Calculated properties

Within derived from AMSET without the carriers' screening of phonons (r2SCAN's bands fitted to HSE06's, with spin-orbit coupling), and from the phonons' Boltzmann equation (r2SCAN), InZn₂AgS₄ (I-4) (temperature: 900, bands: hse06, carriers: holes, doping: 19) is found to have a dimensionless figure of merit at 900 K, optimized over hole concentration, with the phonon thermal conductivity scaled from 300 K of 0.903.

SnPb₂SrTe₄ (R-3m) (temperature: 300) was studied in derived from AMSET without the carriers' screening of phonons (r2SCAN's bands fitted to HSE06's, with spin-orbit coupling), and from the phonons' Boltzmann equation (r2SCAN+rVV10), where its dimensionless figure of merit at 900 K, optimized over hole concentration, with the phonon thermal conductivity scaled from 300 K equals 0.452.